Computed values

| formula | symmetry | method | absorption of a small sphere in water (400 to 700 nm) [μm²/μm³] | absorption of a small sphere in water (700 to 1350 nm) [μm²/μm³] |
|---|---|---|---|---|
| YSc3Rh4 | R-3m | DFT (r2SCAN) | 23 | 6.1 |
| Y5AsSe5 | C2/m | r2SCAN+rVV10 | 5.3 | 25 |
| NbGa | Cmcm | DFT (r2SCAN) | 13 | 4.9 |
| Mg2Ir3Si | R-3m | DFT (r2SCAN) | 14 | 4.8 |
| Y6C2TeSe3 | C2/m | DFT (r2SCAN) | 10 | 11 |
| Sc6C2Se3S | C2/m | DFT (r2SCAN) | 9.7 | 11 |
| Sc2FePtC | P4/mmm | DFT (r2SCAN) | 17 | 7.7 |
| Mg2Ni21P6 | Fm-3m | DFT (r2SCAN) | 18 | 4.6 |
| MgHfCo4 | F-43m | DFT (r2SCAN) | 15 | 4.1 |
| CaScIn2 | P4/mmm | DFT (r2SCAN) | 16 | 5.4 |
| LaPaPt2Ge2 | P-3m1 | DFT (r2SCAN) | 12 | 6.0 |
| Sr3Mg2In4 | C2/m | DFT (r2SCAN) | 21 | 6.1 |
| Au4In3Si | Pmm2 | DFT (r2SCAN) | 9.2 | 2.2 |
| Ca2PtB10 | Pbam | DFT (r2SCAN) | 11 | 1.7 |
| Ca2MgZn3In4 | P-4m2 | DFT (r2SCAN) | 14 | 5.6 |
| La6P3Se2S | C2/m | r2SCAN+rVV10 | 8.3 | 25 |
| ordered CaGa0.5Al3.5 | P4mm | DFT (r2SCAN) | 8.2 | 4.8 |
| SrYSi3 | Cmcm | DFT (r2SCAN) | 17 | 6.3 |
| Zr3NiPd2Zn3 | P-62m | DFT (r2SCAN) | 15 | 5.1 |
| Fe2NiIr | I4/mmm | DFT (r2SCAN) | 7.6 | 2.8 |
| Y3Au4Ge2 | C2/m | DFT (r2SCAN) | 21 | 4.6 |
| Y2IrCu | Fm-3m | DFT (r2SCAN) | 22 | 8.6 |
| Mg8In | I4/mmm | DFT (r2SCAN) | 4.9 | 1.4 |
| Zr5NiSn3 | P6_3/mcm | DFT (r2SCAN) | 14 | 6.3 |
| Sn4SbTe5 | I4/m | r2SCAN+rVV10 | 8.8 | 2.0 |
| Pd5SbP | P4/mmm | DFT (r2SCAN) | 16 | 6.7 |
| Mg14InBi | P-6m2 | DFT (r2SCAN) | 6.2 | 1.7 |
| MnIr3 | Pm-3m | DFT (r2SCAN) | 8.1 | 2.5 |
| Sc6Ni16Ga7 | Fm-3m | DFT (r2SCAN) | 19 | 5.3 |
| K2NaMgF6 | Fm-3m | DFT (r2SCAN) | 0.70 | 4.0 |
| Y3Mg2Rh3Zn | Amm2 | DFT (r2SCAN) | 16 | 4.7 |
| TaFe4Ru | F-43m | DFT (r2SCAN) | 11 | 3.7 |